transition-state theory on optB88-vdW//r²SCAN+rVV10 predicts that the reaction O-H* + Ru(tmm)(CO)3 → O-Ru(CO)3(tmm·H)* (Ru(tmm)(CO)3 = tricarbonyl(trimethylenemethane)ruthenium) at a full inhibitor layer of octylphosphonic acid (bound by OctPO3H2 + OH* → PC8H18O3* + H2O; 4.1 per nm²), less one molecule per cell, on amorphous SiO₂ with 4.1 OH/nm² (A = 1.45 nm², P = 10 Pa) (remark: not checked against measurements; an unconfirmed saddle; one patch of a glass that a learned potential made; the product can fall back, so it assumes a further step that takes 1 s; the reference layer relaxed to a lower form; the slab has a lower form; with estimated vibrations) has a log10 of the net rate per site in s⁻¹ at 150 °C, ignoring competing reactions of -25.3, a log10 of the net rate per site in s⁻¹ at 250 °C, ignoring competing reactions of -23.2 and a log10 of the net rate per site in s⁻¹ at 350 °C, ignoring competing reactions of -21.8. transition-state theory on r²SCAN+rVV10 gives the reaction O-H* + MoCl5 → O-MoCl4* + HCl at a full inhibitor layer of bis(dimethylamino)dimethylsilane (bound by SiMe2(NMe2)2 + H* → SiC4H12N* + C2H7N; 1.7 per nm²), less one molecule per cell, on amorphous HfO₂ with 6.7 OH/nm² (A = 1.19 nm², P = 10 Pa) (remark: not checked against measurements; an unconfirmed saddle; its electronic state is in doubt; one patch of a glass that a learned potential made; with estimated vibrations) a log10 of the net rate per site in s⁻¹ at 250 °C, ignoring competing reactions of 4.1, a log10 of the net rate per site in s⁻¹ at 400 °C, ignoring competing reactions of 4.1 and a log10 of the net rate per site in s⁻¹ at 550 °C, ignoring competing reactions of 4.0. transition-state theory on r²SCAN+rVV10 gives the reaction [C6H5S]* + HfCl4 → Cl* + [C6H5S]HfCl3 at a full inhibitor layer of benzenethiol (bound by PhSH → C6H5S* + ½ H2; 5.4 per nm²) on Cu(111) (clean surface) (A = 1.48 nm², P = 10 Pa) (remark: not checked against measurements; from a constrained structure, not a true saddle; the top may be a constrained point on the way into the layer; with estimated vibrations) a log10 of the net rate per site in s⁻¹ at 150 °C, ignoring competing reactions of -14.2, a log10 of the net rate per site in s⁻¹ at 250 °C, ignoring competing reactions of -11.5 and a log10 of the net rate per site in s⁻¹ at 350 °C, ignoring competing reactions of -9.6. transition-state theory on r²SCAN+rVV10 predicts that the reaction Si2Cl6 → SiCl3* + SiCl3* at a full inhibitor layer of butanethiol (bound by BuSH → C4H9S* + ½ H2; 5.6 per nm²), less one molecule per cell, on bare TiN(100) (1.78 nm² cell, gas at 10 Pa) (remark: not checked against measurements; from a constrained structure, not a true saddle; the final products' energy is unknown; the reference layer relaxed to a lower form; with estimated vibrations) has a log10 of the net rate per site in s⁻¹ at 250 °C, ignoring competing reactions of -31.5, a log10 of the net rate per site in s⁻¹ at 400 °C, ignoring competing reactions of -24.8 and a log10 of the net rate per site in s⁻¹ at 550 °C, ignoring competing reactions of -20.5. transition-state theory on rev-vdW-DF2//r²SCAN+rVV10 predicts that the reaction Ru(EtCp)2 → C14H17Ru* + H* (by C-H scission; Ru(EtCp)2 = bis(ethylcyclopentadienyl)ruthenium) at a full inhibitor layer of (dimethylamino)dimethyl(3,3,3-trifluoropropyl)silane (bound by SiMe2(C2H4CF3)(NMe2) → SiC7H15NF3* + ½ H2; 1.9 per nm²), less one molecule per cell, on Ru(0001) (clean surface) (A = 1.57 nm², P = 10 Pa) (remark: not checked against measurements; an unconfirmed saddle; assumes that the H is carried off; with estimated vibrations) has a log10 of the net rate per site in s⁻¹ at 150 °C, ignoring competing reactions of 4.2, a log10 of the net rate per site in s⁻¹ at 250 °C, ignoring competing reactions of 4.1 and a log10 of the net rate per site in s⁻¹ at 350 °C, ignoring competing reactions of 4.1. transition-state theory on r²SCAN+rVV10 gives the reaction [C4H9S]* + Hf(OtBu)4 → OtBu* + [C4H9S]Hf(OtBu)3 (Hf(OtBu)4 = tetrakis(tert-butoxo)hafnium) at a full inhibitor layer of butanethiol (bound by BuSH → C4H9S* + ½ H2; 6.1 per nm²), less one molecule per cell, on W(110) (clean surface) (A = 1.48 nm², P = 10 Pa) (remark: not checked against measurements; from a constrained structure, not a true saddle; the final products' energy is unknown; the reference layer relaxed to a lower form; with estimated vibrations) a log10 of the net rate per site in s⁻¹ at 150 °C, ignoring competing reactions of -98.8, a log10 of the net rate per site in s⁻¹ at 250 °C, ignoring competing reactions of -81.3 and a log10 of the net rate per site in s⁻¹ at 350 °C, ignoring competing reactions of -69.4.